Calculated properties

Y2RhZn2 (C2/c) by r²SCAN => ε_2 at 0.5 eV excluding the intraband (Drude) term 84, ε_2 at 0.75 eV excluding the intraband (Drude) term 50, ε_2 at 1 eV excluding the intraband (Drude) term 38, ε_2 at 1.25 eV excluding the intraband (Drude) term 29, ε_2 at 1.5 eV excluding the intraband (Drude) term 23, ε_2 at 2 eV excluding the intraband (Drude) term 15
V4Ni5Rh4 (I4/m) by r²SCAN => ε_2 at 0.5 eV excluding the intraband (Drude) term 92, ε_2 at 0.75 eV excluding the intraband (Drude) term 72, ε_2 at 1 eV excluding the intraband (Drude) term 57, ε_2 at 1.25 eV excluding the intraband (Drude) term 50, ε_2 at 1.5 eV excluding the intraband (Drude) term 49, ε_2 at 2 eV excluding the intraband (Drude) term 47
Ni4Zn8In (I4/mmm) by r²SCAN => ε_2 at 0.5 eV excluding the intraband (Drude) term 55, ε_2 at 0.75 eV excluding the intraband (Drude) term 23, ε_2 at 1 eV excluding the intraband (Drude) term 17, ε_2 at 1.25 eV excluding the intraband (Drude) term 18, ε_2 at 1.5 eV excluding the intraband (Drude) term 18, ε_2 at 2 eV excluding the intraband (Drude) term 16
ScIrCuSn (F-43m) by r²SCAN => ε_2 at 3 eV excluding the intraband (Drude) term 14, ε_2 at 5 eV excluding the intraband (Drude) term 14
Nb2V3Al (P63/mmc) by r²SCAN => ε_2 at 0.5 eV excluding the intraband (Drude) term 93, ε_2 at 0.75 eV excluding the intraband (Drude) term 64, ε_2 at 1 eV excluding the intraband (Drude) term 54, ε_2 at 1.25 eV excluding the intraband (Drude) term 39, ε_2 at 1.5 eV excluding the intraband (Drude) term 31, ε_2 at 2 eV excluding the intraband (Drude) term 26
Hf (R-3m) by r²SCAN => ε_2 at 0.5 eV excluding the intraband (Drude) term 35, ε_2 at 0.75 eV excluding the intraband (Drude) term 37, ε_2 at 1 eV excluding the intraband (Drude) term 38, ε_2 at 1.25 eV excluding the intraband (Drude) term 30, ε_2 at 1.5 eV excluding the intraband (Drude) term 30, ε_2 at 2 eV excluding the intraband (Drude) term 20
RhIr2 (Immm) by r²SCAN => ε_2 at 0.5 eV excluding the intraband (Drude) term 225, ε_2 at 0.75 eV excluding the intraband (Drude) term 83, ε_2 at 1 eV excluding the intraband (Drude) term 56, ε_2 at 1.25 eV excluding the intraband (Drude) term 47, ε_2 at 1.5 eV excluding the intraband (Drude) term 43, ε_2 at 2 eV excluding the intraband (Drude) term 38
Y3SbSe2 (Immm) by r2SCAN+rVV10 => ε_2 at 0.5 eV excluding the intraband (Drude) term 14, ε_2 at 0.75 eV excluding the intraband (Drude) term 4.3, ε_2 at 1 eV excluding the intraband (Drude) term 1.8, ε_2 at 1.25 eV excluding the intraband (Drude) term 1.4, ε_2 at 1.5 eV excluding the intraband (Drude) term 1.4, ε_2 at 2 eV excluding the intraband (Drude) term 2.2